Calculated properties

Task: estimate the DD-RSH-CAM result for Ti(B) in cubic BAs (remark: this method missed its lab check).
Answer: highest thermodynamically stable charge state 1 e and lowest charge state that is stable -1 e